DFT results

Compound  Space group  Functional  Plasma frequency of the Drude term [eV]
Ge6Mn6Sc  P6/mmm, no. 191  r²SCAN, from the optical spectrum  2.08